Computed values

crystal; space group; system; method; remark; result; measured
Al₂YLaO₆; R32, rhombohedral; -; HSE06@PBE; -; calculated E_gap 6.7 eV; -
LuGaO₃; Imm2, orthorhombic; -; MACE-MPA-0 (machine-learned potential); -; mean atomic volume 11 Å3/atom; -
HfSi; Fm-3m; -; DFT (PBE); doubtful: it includes the strain energy of another functional's geometry; E_f -0.6 eV/atom; HfSi (Pnma): formation enthalpy -34 kcal/mol (298 K, listed as formation energy)
silver indium telluride; R3m, rhombohedral; -0.8% (11-20) biaxial strain; PET-MAD-S 1.6 (machine-learned potential); -; "elastic strain energy 0.673 meV per atom; mean in-plane normal stress in the tension-positive convention -0.412 GPa"; -
TaGeSi; I4mm; on the lattice of WGeSi; MACE-MPA-0 (machine-learned potential); without LO-TO splitting; highest phonon wavenumber at q = 0 (without LO–TO splitting) 318 cm⁻¹; -
AlMoN2; P-3m1; at 3 GPa; DFT (PBEsol); -; mean atomic volume 9 Å3/atom; -
AlWZr₂N₄; Cm, monoclinic; -; r2SCAN meta-GGA; -; mean bond length between the Al site and its 6 nearest neighbours 2.132 angstrom; -
Sn3S5Se; P3m1; at 1.5 GPa; r2SCAN+rVV10; -; direction-averaged hole mass mh (harmonic mean) 0.584 m_0; -